Simulation summary

Ni4CeSi(110) surface (Cmmm) was studied in RPBE (remark: on the CeNi side of (110), with the saddle 0.26 eV below the gas), where its barrier to splitting gaseous N2 in RPBE equals 0.00 eV.
Within RPBE, the (001) surface of Fe2Al3 (I4/mmm) (remark: on (001), next to Al) is found to have a barrier to splitting gaseous N2 in RPBE of 1.51 eV.
The (001) surface of La2PbBi (Pmmn) was studied in RPBE (remark: on the La side of (001), next to La and Pb), where its barrier to splitting gaseous N2 in RPBE equals 1.25 eV.
Within RPBE, the (010) surface of Er3Rh2Ge3 (Cmcm) (remark: on (010), nearest to Ge) is found to have a barrier to splitting gaseous N2 in RPBE of 0.99 eV, a barrier to splitting adsorbed N2 in RPBE of 1.29 eV, a transition-state energy for splitting N2 in RPBE of 0.99 eV and an energy of N2's fragments side by side in RPBE of -0.49 eV.
Within RPBE, TcTa2B2(001) surface (Pmmn) (remark: on (001), with the saddle 0.10 eV below the gas) is found to have a barrier to splitting gaseous N2 in RPBE of 0.00 eV.
Within RPBE, the (010) surface of La2NiSi2 (Cmcm) (remark: on (010)) is found to have a barrier to splitting gaseous N2 in RPBE of 0.00 eV.
Fe2P-type dimanganese phosphide(11-21) surface (P-62m) was studied in RPBE (remark: on the second side of (11−21), next to Mn), where its barrier to splitting gaseous N2 in RPBE equals 0.70 eV, its barrier to splitting adsorbed N2 in RPBE equals 1.17 eV, its transition-state energy for splitting N2 in RPBE equals 0.70 eV and its energy of N2's fragments side by side in RPBE equals -1.42 eV.
Within RPBE, the (111) surface of VNi12CuZn2 (I4/mmm) (remark: on (111), next to Ni and V) is found to have a barrier to splitting gaseous N2 in RPBE of 0.98 eV, a barrier to splitting adsorbed N2 in RPBE of 1.21 eV, a transition-state energy for splitting N2 in RPBE of 0.98 eV and an energy of N2's fragments side by side in RPBE of -0.87 eV.